{"compound": "monolayer BiOBr on VSe2", "method": "r²SCAN+rVV10 with HSE06 band edges", "remark": "this method failed a lab check: a barrier's change between two contacts, against spectra", "electron injection barrier [eV]": 0.231}
{"compound": "Rb2NaNpS4", "space_group": "P2/m", "method": "r²SCAN+rVV10 shifted to the HSE06 gap", "α at 589 nm (direct transitions only) [per μm]": 17}
{"compound": "Fd-3m C(111) on Pnma MgB4(100)", "method": "r²SCAN+rVV10 with HSE06 band edges", "valence band offset of C with respect to MgB4 [eV]": -1.69, "conduction band offset of C with respect to MgB4 [eV]": 2.95}
{"compound": "Ga2Pt9Hf", "space_group": "P4/mmm, #123", "method": "r²SCAN", "zz component of the Hf electric-field-gradient tensor in its principal axis system [×10²¹ V/m²]": -0.45, "modulus of the hafnium nuclear quadrupole coupling e²Qq/h [MHz]": 36.4, "maximum hafnium nuclear quadrupole resonance (NQR) frequency [MHz]": 7.80}